Simulation summary

We ran PET-OMat-S+D3(BJ) (machine-learned potential) on rhombohedral lanthanum(III) selenide in R-3m and found that its elastic stiffness c44 is 9.95 GPa and its Voigt-Reuss-Hill Poisson ratio ν<sub>VRH</sub> is 0.317. We ran PBEsol on hexagonal ordered HgS<sub>0.5</sub>Se<sub>0.5</sub> in P6<sub>3</sub>mc and found that its elastic stiffness c44 is 12.16 GPa, its Voigt-Reuss-Hill Poisson ratio ν<sub>VRH</sub> is 0.378, its longitudinal acoustic velocity (polycrystalline average) is 3.088 km s⁻¹, its transverse sound velocity v<sub>t</sub> of the polycrystalline aggregate is 1.369 km s⁻¹ and its θ<sub>D</sub> from the mean sound velocity is 152.9 K.